compound, symmetry, functional, γ (with SOC) [mJ/(mol K²)]
ThIr2Ge2, "P4/nmm, #129", "PBEsol with the coupling to phonons, with spin-orbit coupling", 9.12
BaPtAs, P-6m2, "PBEsol with the coupling to phonons, with spin-orbit coupling", 9.39
LiTl, "Pm-3m, #221", "PBEsol with the coupling to phonons, with spin-orbit coupling", 2.32
ReTc3, "Pm-3m, #221", "PBEsol with the coupling to phonons, with spin-orbit coupling", 22.10
BaSrAu2Sb2, "P-6m2, #187", "PBEsol with the coupling to phonons, with spin-orbit coupling", 3.66
TiAl3-type Pd3Tl, "I4/mmm, #139", "PBEsol with the coupling to phonons, with spin-orbit coupling", 4.11
BaHg, Pm-3m, "PBEsol with the coupling to phonons, with spin-orbit coupling", 4.33